Calculated properties

We ran DFT (PBE) on Pd3Ni4 in R-3m (FM state) and found that its electronic DOS in a window of about ±0.4 eV centered on the Fermi energy is 1.447 states/eV per atom, its spin polarization near the Fermi level is -60.98 % and its largest local spin magnetic moment μ_spin is 0.774 μ_B.